Computed values

| Compound | Symmetry | Case | Functional | Remark | Result | expt. |
|---|---|---|---|---|---|---|
| Ge₃N₈Si₂Sn | No. 6 | ε_[100] = -1%, uniaxial | MACE-MPA-0 (machine-learned potential) | - | volume 12.5 Å3/atom | - |
| HfO₆Pb₂Ti | No. 160 | - | PBEsol | - | heat of formation -2.55 eV atom⁻¹ | - |
| Al3InN4 | I4/mmm | - | PBEsol | - | heat of formation -0.79 eV atom⁻¹ | - |
| Cd₃S₄Zn | No. 8 | ε_[100] = +2.4%, uniaxial | PBEsol | - | electron effective mass m* 0.13 m₀ | - |
| C₂N₃Nb₃Zr₂ | No. 160 | -2% (112̄0) biaxial strain | PBEsol | - | volume 11.0 Å3/atom | - |
| BiCdClO₂ | No. 11 | ε_[001] = -1%, uniaxial | PBE+D3(BJ) | doubtful | hole eff. mass (directional harmonic avg.) 2.295 m₀ | - |
| Sb₂Te₃ (antimony telluride) | No. 166 | +1% (0001) biaxial strain | PET-OMat-S+D3(BJ) (machine-learned potential) | - | minimum optical phonon frequency ω_min at the Γ point (imaginary modes negative) 50.27 cm^-1 | - |
| VSSe | P3m1 | -2% biaxial strain in the (0001) plane | PBE+D3(BJ) | - | net magnetization 0.25 μ_B/atom | - |
| CdPbS₂ | No. 160 | - | PET-OMat-S (machine-learned potential) | - | heat of formation -0.48 eV atom⁻¹ | - |
| Nb4AlN5 | C2/m | - | PET-OMat-S (machine-learned potential) | without LO-TO splitting | top zone-centre optical mode 636 cm^-1 | - |
| HfO₈Zr₃ | No. 121 | - | SevenNet-l3i5 (machine-learned potential) | - | heat of formation -3.35 eV atom⁻¹ | - |
| CrMo3O12 | Pm | -0.5% uniaxial strain along [010] | rVV10 | doubtful: the k-points may have missed a band edge, or a crossing of bands | electron effective mass m* 1.49 m₀ | - |
| As₂Cl₂Na₃Sb | No. 42 | at 1.5 gigapascals | WC | - | average DOS within approximately ±0.2 eV of the Fermi level 0.371 states/eV per atom | - |
| BBe₂F₂KO₃ | No. 155 | - | LDA | - | hole eff. mass (directional harmonic avg.) 2.668 m₀ | - |
| C₂GeZnZr₄ | No. 187 | ε_[112̄0] = +2.4%, uniaxial | PBE | - | cell parameter along the c axis 14.02 Å; ρ 6.391 g cm⁻³; average distance from each atom to its closest neighbor 2.456 Å; smallest first-neighbour distance of carbon 2.286 Å; largest C–ligand distance in the first coordination shell 2.329 Å; mean transverse strain ε_trans -0.655 % | - |
| InGaZnO₄ (IGZO) | No. 160 | uniaxial ε_[112̄0] = +2%, ε⊥ = 0 | MACE-MPA-0 (machine-learned potential) | - | strain energy per atom 3.294 meV/atom; uniaxial stress σ (positive in tension) 4.268 GPa | - |
| Ge₂N₈Si₃Sn | No. 6 | -2.4% (001) biaxial strain | PBEsol | - | volume 11.5 Å3/atom | - |
| C₂Hf₅N₃ | No. 12 | - | MACE-MPA-0 (machine-learned potential) | - | volume 11.9 Å3/atom | - |
| O₃PdSr₂ | No. 71 | +1.2% (001) biaxial strain | PET-OMat-S (machine-learned potential) | - | minimum optical phonon frequency ω_min at the Γ point (imaginary modes negative) -101.3 cm^-1 | - |
| HfSiO₄ (hafnium silicate) | No. 216 | - | PBE+D3(BJ) | - | theoretical bandgap 4.77 eV | HfSiO4 (amorphous): band gap 6.0 eV |
| InGaS2 | R3m | - | vdW-DF-cx | - | bulk modulus K 32 GPa | - |
| Ge2Bi2SeTe4 | Cm | +3% biaxial strain in the (001) plane, other dimensions held | PBEsol | - | average distance from each atom to its closest neighbor 2.816 Å; smallest first-neighbour distance of selenium 2.805 Å; largest Se–ligand distance in the first coordination shell 3.119 Å | - |
| O₅TaW | No. 38 | - | PET-OMat-S (machine-learned potential) | - | bulk modulus K 199 GPa | - |
| MoS2 | - | sheet | HSE06@PBE | - | electron affinity χ 3.68 eV | - |